When a (100) slab of Rb2NaMnF6 (~12 Å thick, outermost F replaced by Cl) is calculated with r2SCAN, the net magnetic moment is 0.40 μB/atom.
When Nb4Mo5 in I4/mmm is calculated with r2SCAN+rVV10+SOC, the density of states within about 0.4 eV of the Fermi level is 0.577 states/eV per atom.
We ran LDA on Mg substituting for Al (next to 4 As) in In3Al2As4Sb in C2 (1 in 6) (remark: doubtful: it includes the strain energy of another functional's geometry) and found that its substitution energy is 0.40 eV.
When SrPd2As2P2 in Immm, orthorhombic is calculated with OFR2, the formation energy is -0.52 eV/atom.